Calculated properties

| formula | symmetry | case | method | remark | phonon thermal conductivity κph in the direction where it is highest, from the Boltzmann equation with r2SCAN+U at 600 K [W m-1 K-1] | average κL at 600 K without isotope scattering (r2SCAN+U, phonon BTE) [W m-1 K-1] | a-axis lattice thermal conductivity κ_lat at 600 K (r2SCAN+U, phonon BTE) [W m-1 K-1] | lattice thermal conductivity along the b axis at 600 K (BTE, r2SCAN+U) [W m-1 K-1] | phonon thermal conductivity in the c direction at 600 K from the BTE with r2SCAN+U force constants [W m-1 K-1] |
|---|---|---|---|---|---|---|---|---|---|
| Ge3Ni2O8 | R-3m | temperature: 600 | r²SCAN+U | without scattering by spins | 8.11 | 6.68 | 8.11 | 8.11 | 3.61 |